Y2Pd3CuGe4 (P-4m2, tetragonal)
functional: DFT (r2SCAN)
occupation n_4d per Y atom: 2.0
centroid of the occupied Y 4d PDOS (EF = 0): -2.43 eV
occupation n_4d per Pd atom: 9.2
centroid of the occupied Pd 4d PDOS (EF = 0): -3.89 eV
occupation n_3d per Cu atom: 9.7
centroid of the occupied Cu 3d PDOS (EF = 0): -3.22 eV

In3PuBr6 (P21/c)
functional: r2SCAN+U
formation energy relative to the convex hull: 12 meV per atom
ρ_calc: 4.84 g/cm3

LaSc3Au2 (Pmc21)
functional: DFT (r2SCAN)
N(EF): 0.84 per eV per atom

Zr2Fe3Ni4 (C2/m, monoclinic)
functional: DFT (r2SCAN)
N(EF): 0.71 per eV per atom

CaFe2PN (Cmcm, orthorhombic)
functional: DFT (r2SCAN)
bulk elastic modulus: 119 GPa

Tm2Si2O7 (P-1)
functional: DFT (r2SCAN)
bulk elastic modulus: 138 GPa

PrTl (Pm-3m, cubic)
functional: DFT (r2SCAN)
N(EF): 0.61 per eV per atom

Sr3O(OH)4 (P-3m1, trigonal)
functional: r2SCAN+rVV10
shortest O–H bond length: 0.96 Å
shortest Sr–O bond length: 2.50 Å

Ca3Ti2O7 (Imm2, orthorhombic)
functional: r2SCAN shifted to the HSE06 gap
long-wavelength refractive index: 2.10
electronic part of the relative permittivity (εel): 4.40
refractive index n (λ = 589 nm): 2.16
static electronic birefringence: 0.044
double refraction for 589 nm light: 0.051
Abbe number (νd): 24
measured: Ca3Ti2O7 (Cmc21): refractive index 2.16 (at 589 nm, least principal value)

Ba3Zn3Ga (C2/m, monoclinic)
functional: DFT (r2SCAN)
average Bader volume of Ba: 33.2 Å³
average Bader volume of Zn: 31.8 Å³
average Bader volume of Ga: 27.3 Å³

Ti(IO3)4 (P-1, triclinic)
functional: r2SCAN shifted to the HSE06 gap
direct absorption edge (α = 1 μm⁻¹): 4.07 eV
computed optical absorption onset relative to Eg: 0.28 eV
direct absorption edge (α = 10 μm⁻¹): 4.19 eV
absorption coefficient at 589 nm from direct transitions: 0.00 per μm
ideal PCE at 0.5 μm absorber thickness (direct transitions only): 0.0 %

CaCoB (P4/nmm, tetragonal)
functional: r2SCAN+rVV10
ε2^inter(3 eV): 5.8
ε2^inter(5 eV): 3.8

Ca3Pd2Sn7 (Cmmm, orthorhombic)
functional: DFT (r2SCAN)
ΔHf: -0.54 eV per atom

BaBiO2F (P21/m, monoclinic)
functional: hybrid DFT (HSE06)
computed direct gap Eg^dir: 4.31 eV
computed energy gap including spin-orbit interaction: 3.83 eV
computed minimum direct band gap with spin-orbit coupling: 4.26 eV

MnRhPdZn (F-43m)
functional: DFT (r2SCAN)
logarithmic volume derivative of the magnetic moment: 0.35
hydrostatic bulk modulus: 168 GPa

KPu2SnBr8 (P2/m, monoclinic)
functional: r2SCAN+rVV10
absolute local spin moment on Pu including SOC: 5.02 μB
spin contribution to the total magnetic moment with SOC: 10.72 μB per formula unit